Simulation summary

N_O near the Al₂O₃/Al₀.₂₅Ga₀.₇₅N(0001) interface, 1.7 Å from the N-face Al₀.₂₅Ga₀.₇₅N (0001̄) interface (interface 2) into the amorphous Al₂O₃, bonded to 3 Al
functional: TASK
remark: one site in one model; one charge is only metastable; the glass itself may hold the carrier; includes a wider rearrangement of the stack; not converged with the cell's size; the same calculation in HSE06 missed its lab check
transition level above valence band of Al0.25Ga0.75N (+3/+2): -0.55 eV
transition level above valence band of Al0.25Ga0.75N (+2/0): -0.01 eV

Ga dangling bond with three N back-bonds where Ge replaces the Ga, near the SiO₂/Al₀.₂₅Ga₀.₇₅N interface on the polar faces, depth 0.6 Å in Al₀.₂₅Ga₀.₇₅N from interface 1 between metal-polar (0001) Al₀.₂₅Ga₀.₇₅N and SiO₂
functional: TASK
remark: one site in one model; includes a wider rearrangement of the stack; the same calculation in HSE06 missed its lab check
transition level above valence band of Al0.25Ga0.75N (+2/+1): 0.83 eV
transition level above valence band of Al0.25Ga0.75N (+1/0): 1.33 eV

interstitial H near the interface of Si3N4 on the polar faces of Al0.25Ga0.75N, 2.0 Å into the amorphous Si3N4 from interface 2, the N face, (000-1), of Al0.25Ga0.75N against Si3N4, bonded to 1 N at charge +1, bonded to 1 N at charge -1
functional: HSE06
remark: one site in one model; includes a wider rearrangement of the stack; the defect moves or rebonds away from this site; the H stays a proton, with its electrons on the stack's own atoms; not converged with the cell's size; this method missed its lab check
transition level above valence band of Al0.25Ga0.75N (+1/-1): 2.47 eV
transition level below conduction band of Al0.25Ga0.75N (+1/-1): 1.25 eV
transition level above valence band of amorphous Si3N4 (+1/-1): 1.90 eV
transition level below conduction band of amorphous Si3N4 (+1/-1): 2.55 eV